- AsCuO₄ (space group C2/m, #12), C on the O site, Wyckoff position 4i (0.44, 0, 0.14): r2SCAN+rVV10 with HSE06 band edges (remark: further charges may be stable) number of unpaired electrons (q = +2) 2, number of unpaired electrons (q = +1) 1, number of unpaired electrons (q = 0) 0.00